ZnPd₂V in P4/mmm / SCAN / average DOS within approximately ±0.2 eV of the Fermi level 0.574 states/eV per atom / mean Fermi speed 4.331 10⁵ m/s
Au6LiAg in Cmmm, +0.75% uniaxial strain along [010] / MACE-MPA-0 (machine-learned potential) / lowest zone-center optical phonon frequency (negative if imaginary) 45.64 cm-1
In₂C₃N₆ in C2/m, uniaxial strain ∥ [100]: +3% / DFT-HSE06 (remark: without LO-TO splitting) / highest phonon wavenumber at q = 0 (without LO–TO splitting) 2159 cm-1
AlNa₂I₃ in Immm / DFT (LDA) / calculated band gap 1.5 eV
BeMg₃Se₄ in P4̄3m / PET-OMAD-S (machine-learned potential) / GH 20.54 GPa / Young's modulus (Voigt–Reuss–Hill average) 54.44 GPa / Γ-point frequency of the computational cell's topmost phonon branch 437.3 cm-1 / mixing enthalpy with respect to F4̄3m MgSe and F4̄3m BeSe 38.39 meV per atom / Poisson's ratio νH in the Hill approximation 0.325 / polycrystalline longitudinal sound velocity 4.753 km/s
MoP2 in C2/m, +3% biaxial strain in the (001) plane / DFT-r2SCAN / average DOS within approximately ±0.2 eV of the Fermi level 0.309 states/eV per atom / energy relative to the unstrained structure 26.42 meV per atom / mean biaxial stress (tension positive) 8.993 GPa
Al₂In₂N₃Sb in Pm / PET-OMat-S (machine-learned potential) / V/N 17 Å³/atom
L11 CuPt / DFT-r2SCAN (remark: without LO-TO splitting) / highest phonon wavenumber at q = 0 (without LO–TO splitting) 238 cm-1